Simulation summary

* TiO<sub>2</sub> (space group P3<sub>2</sub>21), +1.6% uniaxial strain along [1-100], other dimensions held: GFN1-xTB (tight binding) E<sub>strain</sub> 1.075 meV per atom, σ<sub>uniaxial</sub> (tensile > 0) 1.271 GPa
* TiTaN<sub>2</sub> (space group P4/mmm), +0.8% biaxial strain in the (001) plane: revPBE atomic volume 10.5 Å^3/atom
* KAg3Li4S4 (space group P-43m): GGA-PBEsol lowest zone-centre optic mode frequency (negative when imaginary) 36.35 cm^-1
* Mn6GeSi (space group P4/mmm), on the lattice of Ru6GeSi: RPBE calculated energy gap 0.00 eV
* ordered AlAs<sub>0.75</sub>Sb<sub>0.25</sub> (space group R3m), -2% biaxial strain in the (0001) plane: GFN1-xTB (tight binding) (remark: without LO-TO splitting) highest Γ-point phonon frequency 417 cm^-1
* ordered Cd<sub>0.5</sub>Hg<sub>0.5</sub>S (space group P3m1), -1% uniaxial strain along [11-20]: LDA E<sub>strain</sub> 0.348 meV per atom, σ<sub>uniaxial</sub> (tensile > 0) -0.458 GPa
* CsPbCl2Br (space group P4/mmm): PBEsol+D3(BJ) CBM effective mass 0.19 m_e
* TiCoNiSi3 (space group R3m): revTPSS density of states within about 0.2 eV of the Fermi energy 0.467 states/eV per atom